Computed values

formula; symmetry; system; theory; remark; result
CN₂Ta₆; #162; -; PBE; -; "lattice constant a 5.348 Å; lattice constant c 4.956 Å"
C15 Cr₂Nb; -; Mo_Cr defect, 1 out of 16; LDA; doubtful; density of states within about 0.4 eV of the Fermi level 1.050 states/eV per atom